Computed values

| crystal | space group | method | E_f [eV atom⁻¹] |
|---|---|---|---|
| NdP5 | P2_1/m | DFT-r2SCAN | -0.66 |